Simulation summary

When Ti6C2O (P4_2/mnm, #136) is calculated with AM05, the electronic DOS in a window of about ±0.4 eV centered on the Fermi energy is 0.587 states/eV per atom.

We ran HSE12 on a neutral Ag interstitial (Ag_i) in Au2Ag (Cmcm, #63) (calculated in a cell of 36 atoms) (remark: doubtful) and found that its electronic DOS in a window of about ±0.4 eV centered on the Fermi energy is 0.214 states/eV per atom.

We ran r²SCAN on MnFe2Pt2Ni5 (P4/mmm, #123) and found that its electronic DOS in a window of about ±0.4 eV centered on the Fermi energy is 0.904 states/eV per atom, its spin polarization near the Fermi level is -55.32 % and its largest atomic spin magnetic moment is 3.775 μ_B.

We ran vdW-DF-C09 on Y4Au3Al (Pmm2) and found that its electronic DOS in a window of about ±0.4 eV centered on the Fermi energy is 0.875 states/eV per atom.

We ran HISS on a neutral Mo vacancy defect (VMo) (8-fold site) in Mo5Cr4 (I4/mmm, #139) (calculated in a cell of 27 atoms) and found that its electronic DOS in a window of about ±0.4 eV centered on the Fermi energy is 0.516 states/eV per atom.

We ran BEEF-vdW on a Sb substitutional on Sn (SbSn) (next to 3 Au and 3 Cu) in AuCu2Sn3 (P6_3/mmc, #194) (sublattice concentration 1/18) and found that its electronic DOS in a window of about ±0.4 eV centered on the Fermi energy is 0.370 states/eV per atom.

When an Y substitutional on Mo (YMo) in MoP (P3m1, #156) (sublattice concentration 1/18) is calculated with r²SCAN, the electronic DOS in a window of about ±0.4 eV centered on the Fermi energy is 0.405 states/eV per atom.

We ran r²SCAN on a neutral C interstitial (C_i) in HfAs (R3m, #160) (calculated in a cell of 28 atoms) and found that its electronic DOS in a window of about ±0.4 eV centered on the Fermi energy is 0.271 states/eV per atom.

When a neutral Si vacancy defect (VSi) in Fe3Si (P4/mmm, #123) (calculated in a cell of 32 atoms) is calculated with r²SCAN, the electronic DOS in a window of about ±0.4 eV centered on the Fermi energy is 0.721 states/eV per atom, the spin polarization near the Fermi level is -27.17 %, the net spin magnetic moment per cell is 53.19 μ_B and the largest atomic spin magnetic moment is 2.596 μ_B.

When a neutral B interstitial (B_i) in Mg14NiSn (P-6m2, #187) (calculated in a cell of 32 atoms) is calculated with HISS, the electronic DOS in a window of about ±0.4 eV centered on the Fermi energy is 0.306 states/eV per atom.

When WMo3Ru12 (P-6m2, #187) is calculated with r²SCAN, the electronic DOS in a window of about ±0.4 eV centered on the Fermi energy is 0.969 states/eV per atom.

When a Hf substitutional on La (HfLa) in La2Cu2O5 (Pbam, #55) (sublattice concentration 1/8) is calculated with r2SCAN+SOC, the electronic DOS in a window of about ±0.4 eV centered on the Fermi energy is 0.260 states/eV per atom.

We ran MS-PBEl on a neutral Hf vacancy defect (Va_Hf) in HfVCo4 (F-43m, #216) (calculated in a cell of 24 atoms) and found that its electronic DOS in a window of about ±0.4 eV centered on the Fermi energy is 1.016 states/eV per atom, its spin polarization near the Fermi level is -5.40 % and its largest atomic spin magnetic moment is 1.469 μ_B.

We ran GGA-PBEsol on Zr2Co (I4/mcm, #140) and found that its electronic DOS in a window of about ±0.4 eV centered on the Fermi energy is 1.170 states/eV per atom, its arithmetic mean of the Voigt and Reuss shear moduli is 26.75 GPa, its Young's modulus E in the Hill approximation is 74.78 GPa, its elastic stiffness c11 is 177.7 GPa, its elastic stiffness c12 is 154.4 GPa and its elastic stiffness c13 is 80.25 GPa.

We ran r²SCAN on GdCo2Si2 (I4/mmm, #139) and found that its electronic DOS in a window of about ±0.4 eV centered on the Fermi energy is 0.488 states/eV per atom and its largest atomic spin magnetic moment is 7.167 μ_B.

We ran HSE on Mo substituting for Y (12-fold site) in YSi3 (I4/mmm) (1 in 8) and found that its electronic DOS in a window of about ±0.4 eV centered on the Fermi energy is 0.359 states/eV per atom.

When Zr4C2N (Cmmm, #65) is calculated with WC, the electronic DOS in a window of about ±0.4 eV centered on the Fermi energy is 0.339 states/eV per atom.

When an Ir substitutional on Ru (IrRu) (next to 6 Sc and 2 Sn) in Sc2Ru3Sn (P-3m1, #164) (sublattice concentration 1/18) is calculated with r²SCAN, the electronic DOS in a window of about ±0.4 eV centered on the Fermi energy is 0.664 states/eV per atom.

When a Cd substitutional on Sn (CdSn) (site 1 of 2) in Mn2FeSn3 (Cmmm, #65) (sublattice concentration 1/18) is calculated with HSE, the electronic DOS in a window of about ±0.4 eV centered on the Fermi energy is 0.338 states/eV per atom, the spin polarization near the Fermi level is -2.27 %, the net spin magnetic moment per cell is 61.52 μ_B and the largest atomic spin magnetic moment is 4.111 μ_B.

When a Li substitutional on In (LiIn) in Nb3In (Pm-3n, #223) (sublattice concentration 1/8) is calculated with GGA-PBEsol, the electronic DOS in a window of about ±0.4 eV centered on the Fermi energy is 1.309 states/eV per atom.

When a neutral Mo vacancy defect (Va_Mo) (site 3 of 3) in V2W5Mo5 (C2/m, #12) (calculated in a cell of 36 atoms) is calculated with r²SCAN, the electronic DOS in a window of about ±0.4 eV centered on the Fermi energy is 0.547 states/eV per atom.

We ran GGA-PBEsol on a neutral Pd-on-Ga antisite (PdGa) in ZrPd5Ga (P4/mmm, #123) (calculated in a cell of 28 atoms) and found that its electronic DOS in a window of about ±0.4 eV centered on the Fermi energy is 0.472 states/eV per atom.

We ran WC on a neutral Ni-on-Ga antisite (NiGa) in Sc2NiGa (P4/mmm, #123) (calculated in a cell of 32 atoms) and found that its electronic DOS in a window of about ±0.4 eV centered on the Fermi energy is 0.676 states/eV per atom.

We ran r2SCAN+D3(BJ) on an Ag substitutional on Ir (AgIr) in Ti3Ir2Si3 (Cmcm, #63) (sublattice concentration 1/12) and found that its electronic DOS in a window of about ±0.4 eV centered on the Fermi energy is 0.592 states/eV per atom.

When Sc2PdZn5 (P2_1/m, #11) is calculated with SCAN+rVV10, the electronic DOS in a window of about ±0.4 eV centered on the Fermi energy is 0.419 states/eV per atom.

When RuAl5 (I4/mcm, #140) is calculated with GGA-PBEsol, the electronic DOS in a window of about ±0.4 eV centered on the Fermi energy is 0.455 states/eV per atom.

When RuNi4Al5 (P4/m, #83) is calculated with HSE, the electronic DOS in a window of about ±0.4 eV centered on the Fermi energy is 0.337 states/eV per atom.

We ran HISS on CaGa2Al (Pnma, #62) and found that its electronic DOS in a window of about ±0.4 eV centered on the Fermi energy is 0.244 states/eV per atom.

When an Au substitutional on Al (AuAl) (site 1 of 2) in D022 TaAl3 (sublattice concentration 1/27) is calculated with GGA-PBEsol, the electronic DOS in a window of about ±0.4 eV centered on the Fermi energy is 0.249 states/eV per atom.

We ran rVV10 on a neutral N interstitial (N_i) in TiTe (P4/nmm, #129) (calculated in a cell of 32 atoms) and found that its electronic DOS in a window of about ±0.4 eV centered on the Fermi energy is 0.765 states/eV per atom.

When 2H-TaSe2 (P6_3/mmc, #194) is calculated with LDA, the electronic DOS in a window of about ±0.4 eV centered on the Fermi energy is 0.670 states/eV per atom.

We ran r2SCAN+D3(BJ) on a F substitutional on O (FO) in HfZr3O (R-3m, #166) (sublattice concentration 1/7) and found that its electronic DOS in a window of about ±0.4 eV centered on the Fermi energy is 0.758 states/eV per atom.